Simulation summary

crystal & space group & system & theory & remark & result \\
\hline
Mg$_{3}$CdZr$_{4}$Zn$_{4}$ & #107 & - & HSE06 hybrid DFT & - & calculated energy band gap 0.00 eV \\
Mg$_{2}$PbGePAs$_{3}$ & #1 & - & HISS & - & lowest q = 0 optical phonon frequency ν$_{opt}$ (minus sign if imaginary) 69.51 cm⁻¹ \\
Bi$_{4}$Te$_{4}$SeS & #10 & - & DFT-LDA & - & volume 30.4 Å³/atom \\
In$_{2}$SnSTe$_{2}$ & #156 & - & DFT-LDA & without LO-TO splitting & highest-frequency Γ mode without LO–TO splitting 163 cm⁻¹ \\
Hf$_{2}$TiAlC$_{4}$ & #47 & - & DFT-LDA & - & density of states N(E) averaged over approximately E$_{F}$ ± 0.2 eV 0.318 states/eV per atom \\
Hf2ZrTa3Ti6 & Cmmm & - & r2SCAN+rVV10 & - & density of states N(E) averaged over approximately E$_{F}$ ± 0.4 eV 1.362 states/eV per atom \\
Mo$_{2}$CGe & #160 & - & SevenNet-0 (machine-learned potential) & - & lowest q = 0 optical phonon frequency ν$_{opt}$ (minus sign if imaginary) 97.55 cm⁻¹ \\
Mg$_{2}$Zn$_{4}$Se$_{3}$Te$_{3}$ & #156 & - & GGA-PBEsol & - & single-crystal elastic constant C13 31.37 GPa; single-crystal elastic constant C33 91.24 GPa; single-crystal elastic constant C44 15.34 GPa; Poisson's ratio (Hill) 0.327; v$_{L}$ (polycrystal) 3.960 km/s; shear sound speed (polycrystalline) 2.009 km/s \\
BaPbSe$_{2}$ & #123 & - & PET-OMat-S (machine-learned potential) & - & lowest q = 0 optical phonon frequency ν$_{opt}$ (minus sign if imaginary) -71.35 cm⁻¹ \\
HfNiGa & #107 & - & MACE-MPA-0 (machine-learned potential) & - & volume 15.5 Å³/atom \\
Cs$_{2}$HfCl$_{4}$Br$_{2}$ & #12 & biaxial ε$_{∥}$ = +1%, (100) plane & GGA-PBEsol & without LO-TO splitting & highest-frequency Γ mode without LO–TO splitting 303 cm⁻¹ \\
W2MoSi2C5 & P3m1 & - & SevenNet-l3i5 (machine-learned potential) & - & E$_{f}$ 0.26 eV per atom \\